Simulation summary

compound & space group & system & functional & remark & result \\
\hline
AgCu$_{2}$ & Cmcm, #63 & [100]–[010] shear strain: +1.5% & PBEsol & - & density of states within about 0.2 eV of the Fermi level 0.307 states/eV per atom; energy relative to the unstrained cell 0.620 meV/atom; shear stress 1.014 GPa \\
Fe5Al3 & Cmmm & -0.75% uniaxial strain along [001] & PBEsol & - & density of states within about 0.2 eV of the Fermi level 0.959 states/eV per atom; spin polarisation near the Fermi level -33.41 %; largest spin moment on one atom 2.000 μB; energy relative to the unstrained cell 0.628 meV/atom; uniaxial stress, positive in tension -2.449 GPa \\
GdTiO$_{3}$ & P6$_{3}$/mmc, #194 & - & PBEsol+SOC & - & density of states within about 0.2 eV of the Fermi level 0.757 states/eV per atom; largest spin moment on one atom 6.664 μB; largest orbital moment on one atom, in size 0.115 μB \\
nickeline (NiAs) & - & (0001) plane strained biaxially by +1.5% & r²SCAN & - & density of states within about 0.2 eV of the Fermi level 0.539 states/eV per atom; mean Fermi velocity 5.642 10⁵ m/s; energy relative to the unstrained cell 5.148 meV/atom; mean in-plane stress, positive in tension 3.781 GPa \\
CdPt$_{5}$Pd$_{2}$ & I4/mmm, #139 & [001]–[100] shear strain: +1.8% & PBEsol & - & density of states within about 0.2 eV of the Fermi level 1.172 states/eV per atom; shear stress 1.589 GPa \\
LaOs2Zn2C & P4/mmm & - & HSE06 & - & density of states within about 0.2 eV of the Fermi level 0.415 states/eV per atom \\
In$_{3}$BN$_{2}$P$_{2}$ & P3m1, #156 & pressurized to 3 GPa & HSE06 & - & density of states within about 0.2 eV of the Fermi level 0.052 states/eV per atom \\
SnTe2 & P63mc & -3% uniaxial strain along [0001] & rMS-RPBEl & doubtful & density of states within about 0.2 eV of the Fermi level 0.429 states/eV per atom \\
TiWMn & I4mm & - & mBEEF & doubtful: the cell may not be fully relaxed & density of states within about 0.2 eV of the Fermi level 0.429 states/eV per atom; mean Fermi velocity 5.405 10⁵ m/s \\
AsSb2Se4 & R-3m & on the lattice of AsSb2Te4 & LDA & doubtful: a control may not isolate what it is meant to, or may not be quite as described & density of states within about 0.2 eV of the Fermi level 0.343 states/eV per atom \\
ZrPd$_{5}$Ga & P4/mmm, #123 & - & HISS & - & density of states within about 0.2 eV of the Fermi level 0.139 states/eV per atom \\
Ca$_{6}$In$_{2}$O & Fm-3m, #225 & - & HSE03 & - & density of states within about 0.2 eV of the Fermi level 0.932 states/eV per atom; elastic constant C11 17.09 GPa; elastic constant C12 44.56 GPa; elastic constant C44 35.27 GPa \\